SSe$_2$Te$_3$Zn$_6$ [Pm], (001) in-plane biaxial strain of -1.5% by HSE06@PBE → calculated smallest direct gap 1.852 eV